Computed values

1. underdense amorphous InGaZnO4 of density 4.75 g/cm³, O atom (neighbours Ga at 1.93 Å (which has 5 O), Zn at 2.09 Å (4 O), Zn at 2.09 Å (4 O), In at 2.17 Å (6 O)), defect-free, quenched sample 7, 1 eV broadening, energy scale calibrated to ZnO's measured peak: LAK with a full core hole on r2SCAN geometries (remark: not checked against measurements; a learned potential made the glass) O K-edge XAS peak cross-section (1st of 3 peaks) 1.09 Mb, O K-edge XAS intensity at the top of peak 2 of 3 (as a cross section) 0.68 Mb, O K-edge NEXAFS cross section at the 3rd of 3 maxima 0.45 Mb
2. amorphous SiO2 with 4.1 OH/nm², band of the Hf-N stretch of N bonded to two C and Hf (mixed with the skeletal bend at N bonded to two C and Hf; N-C stretch of CH2 bonded to C and N; the lower in wavenumber of 2 such; 2 modes per cell) at the reacting site before the step O-H* + O-Hf(NEtMe)3* → (O)2Hf(NEtMe)2* + HNEtMe (earlier: Hf(NEtMe)4 binds at O-H and loses NEtMe as HNEtMe), 1.5 nm² cell: r2SCAN+rVV10 (remark: one small patch, and a learned potential made the glass) average bond length for the stretching mode 2.044 Å, Cartesian harmonic force constant k coupling the two atoms along their bond 17.2 eV/Å², contribution of the assigned motion to the band 33 %
3. α-Al2O3 (R-3c), interstitial Pt, net spin 1 μB at charge +1 and 0 μB at charge 0: DD-r2SCAN (remark: one vibration describes it poorly; such values missed their lab check) Huang–Rhys factor S for relaxation in charge state +1 from the geometry of charge state 0 68, effective phonon energy ħΩ in charge state +1, along the +1/0 configuration coordinate 26 meV, Huang–Rhys factor S for relaxation in charge state 0 from the geometry of charge state +1 72, effective phonon energy ħΩ in charge state 0, along the +1/0 configuration coordinate 26 meV, FWHM at 0 K of the luminescence from electron capture by a centre of charge +1 0.50 eV, spectral width of the emission at T = 0 K (h⁺ capture, initial q = 0) 0.50 eV
4. the reaction cyclo[C(CH2CH3)(SiH2)CHCHCHCH]* → (EtCp)* + SiH2* on Co/Si-terminated CoSi2(110): rev-vdW-DF2 d(C–Si) at the transition state for the bond being cleaved 2.38 Å, absolute value of the transition-state imaginary frequency, frozen slab 107 1/cm, q_ads(TS), net Bader charge 0.03 e, E_ZPE(TS) − E_ZPE(IS) -0.04 eV
5. α-GaN, Cd–Li complex (Cd_Ga–Li_i), charge +1, spin 1/2, about Cs symmetry, nucleus: Ga with 4 N at 1.94 to 1.95 Å, 1.95 Å from the atom with the most spin: DD-PBE0 on HSE06 geometries (remark: the isotropic part lacks core polarization) ⁶⁹Ga isotropic hyperfine coupling -72.5 MHz, ⁶⁹Ga anisotropic hyperfine parameter b (A∥ = a + 2b) 1.61 MHz
6. SiHF-Si bond along an edge of a ten-atom silicon cage with H caps, as on Si(100), under aqueous H2O2/HF oxidation, 3 further explicit waters, etchant at 1 mol/L, its parts already together, multistep oxidation: r2SCAN-D4/SMD//B3LYP-D4 (remark: this method missed its lab check; the change with temperature is unreliable) log10 k (Eyring, per bond, k in s⁻¹, 80 °C, 1 M preassociated etchant) 4.7
7. fluorinated monoclinic HfO2(-111) surface with 18.3 F atoms per nm², recoil ejection of HfF from the surface, kick along the outward normal to the group HfF as a whole, which has 4 Hf-O and 4 Hf-F bonds to the surface and whose Hf lies 2.02 Å below the highest atom, 1.31 nm² cell at 0 K, one trajectory after a recoil of 12.42 eV: r2SCAN molecular dynamics (remark: may be off, as the trajectory didn't conserve energy well) potential energy change at 139.06 fs 6.98 eV, potential energy change at 168.37 fs 7.30 eV, potential energy change at 198.37 fs 7.32 eV, potential energy change at 225.37 fs 7.51 eV, potential energy change at 258.37 fs 7.20 eV, potential energy change at 292.86 fs 7.70 eV
8. clean Ir(111), band of the antisymmetric C-H stretch of CH3 bonded to N (the 3rd highest in wavenumber of 3 such; 2 modes per cell) at the reacting site after the step Ti(NMe2)4 → Ti(NMe2)3* + NMe2*, 1.0 nm² cell: DFT (PBEsol) (remark: such values missed their lab check in r2SCAN+rVV10; the product may have lower forms) harmonic vibrational frequency (intensity-weighted average) 2892 1/cm
9. beta-SiC, Li-on-Si substitution (Li_Si), charge -1, 2 unpaired electrons: HSE06 (partly with r2SCAN force constants) + T-matrix (remark: not checked against measurements; the defect's scattering is probably a little low; a charged defect's resonance can depend on the cell's size; leaves out scattering by the defect's spin or reorientation; rough, as its electronic state depends on the k-points) lowest-lying phonon scattering resonance frequency, phase-shift derived, sharp or broad 12 THz
10. bare AlN(10-10), surface Al atom (bonded to 3 N, and to F of the adsorbate; 0.1 Å above the adsorbate-free surface's top heavy atom; one of 3 alike) beside reacted hexafluorobutadiene (split into 3 × F (on Al) and C4F3 (on Al and N)), coverage 1.08 per nm²: r2SCAN ΔSCF on r2SCAN+rVV10 geometries (remark: its lab check passed, but had no case like this; other products may be lower) XPS chemical shift of Al 2p3/2 from the substrate component 0.54 eV, Al 2p3/2 core-level shift excluding final-state screening, relative to the same line of the substrate 0.07 eV, final-state (screening) contribution to the Al 2p3/2 binding energy shift from the substrate line 0.47 eV
11. Si(100)-(2×1):H (one H per dimer atom), reaction Si-H* + SiH2(NHtBu)2 → Si-SiH2(NHtBu)* + tBuNH2 (ligand exchange on a hydrogen-ended surface), 1.18 nm² cell: HSE06-D3(BJ)//r2SCAN+rVV10 (remark: not checked against measurements; a lower path may exist; crowded by its periodic images; the saddle may be that of another motion) E_a (from the adsorbed state) 1.18 eV, transition-state energy relative to the separated reactants 0.47 eV, reverse reaction barrier, measured from an intermediate 0.84 eV, overall barrier height including desorption, max(E_j − E_i) over all states i and later states j 1.18 eV
12. aqueous-phase Si–N bond cleavage by H2O in the silicon nitride model cluster Si(NH2)3-NH2, 2 further explicit waters, in pure water, associative path: LC-ωPBE-D3(BJ)/SMD//B3LYP-D4 (remark: this method missed its lab check; ωB97M-V's Si-N barriers are far below those from measured etch rates) ΔG‡(25 °C, largest rise from reactants or any earlier minimum) 79.9 kJ/mol, log10 of the reaction rate per bond in 1/s from the Eyring equation for pure water at 25 °C -1.2
13. adsorbate-free β-Si3N4(0001), surface N atom (bonded to 2 Si, and to Pt of the adsorbate; 0.1 Å below the adsorbate-free surface's top heavy atom) beside intact adsorbed Pt(MeCp)Me3, coverage 0.67 per nm²: r2SCAN+rVV10 (remark: the surface is metastable, as it has a lower form; partly dissociated, with a bond stretched by over 18%; at best metastable, as a reacted form is lower) minimum N–Si bond length 1.68 Å, distance from N to its farthest bonded Si neighbor 1.71 Å, length of the N-Pt bond to the adsorbed species 2.30 Å
14. P segregant at the Ti-terminated Cu(111)/TiN(111) coincidence interface, one solute atom per 0.66 nm², matched at 4:3 surface cells, rotated by 30°, TiN strained by -2.4% and -2.4%: DFT (PBEsol) (remark: the same calculation in r2SCAN missed its lab check; an idealized interface, with no sites tried inside the TiN; the conductor would break within itself first) Rice-Wang strengthening energy per solute atom (positive = strengthening, negative = embrittling), solute remaining on the Cu surface -0.01 eV
15. gaseous RhCpCl2: ωB97X-D3(BJ) permanent dipole moment 8.45 D
16. oxygen vacancy (V_O) in the vicinity of the HfSiO4/Si(001) interface, 4.4 Å into the amorphous HfSiO4 from interface 2, the lower (001) face of Si against HfSiO4, at a site bonded to 1 Hf + 2 Si: TASK (remark: one site in one model; shallow levels aren't counted; includes a wider rearrangement of the stack) equilibrium charge state for any Fermi level position in the Si gap 0.00 e